DFT-LDA gives C4H10F4SnS2 (space group P2_1/c) an enthalpy of formation of -0.8 eV/atom.

HSE predicts that Sr2B2SiO7 (space group P-42_1m) has a calculated electronic band gap of 6.9 eV.

r²SCAN predicts that RhCu5 (space group P2/m) (remark: without LO-TO splitting) has a highest-frequency Γ mode without LO–TO splitting of 274 cm⁻¹.

rMS-RPBEl predicts that Ag4Ge (space group P4/nbm) (remark: doubtful) has a DOS within ~0.2 eV of E_F of 0.319 states/eV per atom.

rVV10 gives SbB2N3 (space group P63/m) (remark: without LO-TO splitting) a highest-frequency Γ mode without LO–TO splitting of 1105 cm⁻¹.

HSE gives Y3GeC (space group Pm-3m) (in the unit cell of Y3SnC) a calculated electronic band gap of 0.0 eV.

vdW-DF2 predicts that Ga2Al2PSb3 (space group C2) has an enthalpy of formation of -0.3 eV/atom.

GGA-PBEsol gives NbMnIrAl (space group F-43m) an enthalpy of formation of -0.5 eV/atom.

WC predicts that Sr3Mg2Ag2As4 (space group P-3m1) (remark: doubtful: it includes the strain energy of another functional's geometry) has an enthalpy of formation of -0.9 eV/atom.

WC predicts that TiCoNi2Ge2 (space group P4mm) has a DOS within ~0.2 eV of E_F of 1.170 states/eV per atom, a near-E_F spin polarization of -22.30 % and a largest local spin magnetic moment μ_spin of 0.863 Bohr magnetons.

r²SCAN gives MnRu2Co3 (space group C2/m) (remark: doubtful) a volume per atom of 13 Å3/atom.

WC predicts that CrTl (space group Fd-3m) has a magnetic moment of 0.0 μB per atom.